First-principles data

La₂Cu₂Sn [Cmmm], (010) slab | DFT-r2SCAN | surface energy σ: 1.1 J/m^2
Hg₂Cd₂TeSe₃ [C2], (11-1) slab | r²SCAN+rVV10 | surface energy σ: 0.3 J/m^2
CaGa₂Te₄ [Cccm], (131) slab | DFT-r2SCAN | surface energy σ: 0.3 J/m^2
Dy5AuTl4 [P4/mmm], (111) surface | DFT-r2SCAN | surface energy σ: 0.9 J/m^2
RaSc2F8 [C2/m], (021) surface | DFT-r2SCAN (remark: perhaps lowered by a distortion) | surface energy σ: 0.3 J/m^2
ScNbGaC [P-6m2], (20-21) slab | DFT-r2SCAN | surface energy σ: 1.8 J/m^2
CaMg₄Sn₂ [P4₂/mnm], (211) slab | DFT-r2SCAN | surface energy σ: 0.7 J/m^2
Ca₂CoO₃ [Immm], (001) slab | r²SCAN+rVV10 | surface energy σ: 1.1 J/m^2